{"compound": "MgZn3Se4", "space_group": "P-43m", "system": "Sb(Se) defect, alloy with ordered site occupancies", "method": "HSE06 hybrid DFT", "remark": "a charge may not be stable; a further charge may be stable; not checked against measurements", "highest stable defect charge state [e]": 4}
{"compound": "Al4Sb3As", "space_group": "P-43m", "system": "C(As) defect, alloy with ordered site occupancies", "method": "DD-RSH-CAM", "remark": "this method missed its lab check", "highest stable defect charge state [e]": 0.00, "lowest stable charge state q [e]": -1}
{"compound": "Ga3AlP4", "space_group": "P-43m", "system": "W on Al's site, an ordered alloy", "method": "r2SCAN with HSE06 band edges", "highest stable defect charge state [e]": 1, "lowest stable charge state q [e]": -1}